{"formula": "ordered Cs0.5Rb1.5CdSn", "sg": "Pm", "case": "neutral V_{Sn} (8-fold site), calculated in a cell of 32 atoms", "xc": "vdW-DF-C09", "maximum spin magnetic moment on a single atom [μB]": 0.000}
{"formula": "TaNbW2C3", "sg": "R3m", "case": "B substituting for C (site 3 of 3), 1 in 12", "xc": "SOGGA", "remark": "doubtful: it includes the strain energy of another functional's geometry", "energy of substitution [eV]": -0.3}
{"formula": "RbCN4HO", "sg": "P-1", "case": "P substituting for C, 1 in 6", "xc": "DFT-HSE06", "calculated HOMO-LUMO energy gap ΔE_HL [eV]": 2.201, "net spin magnetic moment per cell [μB]": 1, "maximum spin magnetic moment on a single atom [μB]": 0.138}
{"formula": "CaZnCdTeO6", "sg": "R3", "xc": "DFT-PBEsol", "v_t (polycrystal) [km s⁻¹]": 3.049, "Debye temperature derived from elastic moduli [K]": 438.4}
{"formula": "ScPtNiSn", "sg": "F-43m", "case": "neutral Ni-on-Sn antisite, 32-atom cell, from the pure elements", "xc": "r2SCAN+rVV10", "remark": "doubtful: it includes the strain energy of another functional's geometry", "E_form [eV]": 1.4}
{"formula": "InSiTe3", "sg": "P-31m", "case": "Rh substituting for Te, 5.56% Rh", "xc": "r2SCAN+rVV10", "calculated maximum gap around the Fermi energy [eV]": 0.555, "calculated HOMO-LUMO energy gap ΔE_HL [eV]": 0.000}
{"formula": "lanthanum cobalt hydride (LaCoH6)", "sg": "R-3m", "case": "Zr_{La}, 1 out of 4", "xc": "DFT-r2SCAN", "energy of substitution [eV]": 3.3}
{"formula": "ZnFePO5", "sg": "P-1", "xc": "PBEsol+DMFT", "maximum dynamically screened moment of a d shell in the paramagnetic state [μB]": 4.708, "largest unscreened (instantaneous) d-shell local moment [μB]": 4.735}